First-principles data

| crystal | space group | system | functional | remark | result | measured |
|---|---|---|---|---|---|---|
| B27 TiSi | - | under biaxial strain of +0.8% in the (100) plane | DFT-PBEsol | - | calculated energy band gap 0.00 eV | unstrained TiSi (Pnma): band gap 0 eV (metallic, no gap) |
| HgAl2SeTe3 | P1 | - | DFT-PBEsol | doubtful | static εr 12.9 | - |
| monoclinic KLaSn₂O₆ | C2/m | - | hybrid DFT (HSE06) | without LO-TO splitting | top zone-centre optical mode 758 cm⁻¹ | - |
| triclinic Sn₂TaSb₃O₁₂ | P1 | - | MACE-MPA-0 (machine-learned potential) | - | formation energy from the elements -1.81 eV per atom | - |
| orthorhombic CClF₃ | Cmc2₁ | at 4 GPa | HSE06+D3 | - | cell length a 6.605 angstrom; length of lattice vector b 9.004 angstrom; length of lattice vector c 4.392 angstrom; ρ 2.656 g/cc; nearest-neighbor distance averaged over all atoms 1.409 angstrom; d_min(F–first shell) 1.331 angstrom | - |
| tetragonal Ni₂Au | I4/mmm | - | PBEsol+DMFT | - | largest paramagnetic-state d-shell local moment at long times 0.405 Bohr magnetons; highest instantaneous on-site magnetic moment of the d electrons 1.029 Bohr magnetons; mass enhancement m*/m 2.732 | - |
| orthorhombic Ba₂CuS₃ | Immm | - | DFT (LDA) | without LO-TO splitting | top zone-centre optical mode 318 cm⁻¹ | - |
| monoclinic LuWN₃ | P2₁/m | - | DFT (r2SCAN) | - | formation energy from the elements -1.19 eV per atom | - |